Simulation summary

compound  space group  case  theory  remark  result
TaSnSe$_2$  P$\bar{6}$m2  -  MACE-MPA-0 (machine-learned potential)  -  minimum optical phonon frequency ω$_{min}$ at the Γ point (imaginary modes negative) 26.41 1/cm
TlPN2  Fd-3m  on the lattice of CsPN2  r2SCAN meta-GGA  without LO-TO splitting  ω$_{max}$(Γ) 1175 1/cm
Hf2TaNbC4  I4/mmm  -  PET-OMat-S (machine-learned potential)  -  minimum optical phonon frequency ω$_{min}$ at the Γ point (imaginary modes negative) 151.6 1/cm
Na$_2$NiZnO$_4$  P2/m  -  DFT (PBEsol)  -  minimum optical phonon frequency ω$_{min}$ at the Γ point (imaginary modes negative) 132.1 1/cm
hafnium digermanide (HfGe$_2$)  Fddd  -  DFT (PBEsol)  -  e-ph coupling constant 0.392; electronic mean free path at T = 300 K 10.15 nm
Ta2Hf2GeSi  P4mm  -  DFT (PBEsol)  -  minimum optical phonon frequency ω$_{min}$ at the Γ point (imaginary modes negative) 53.05 1/cm
ZrTi3Pd2  Amm2  -  HSE06 hybrid DFT  -  formation energy -0.50 eV per atom
HfPd6In  P4/mmm  -  DFT (PBEsol)  without LO-TO splitting  ω$_{max}$(Γ) 203 1/cm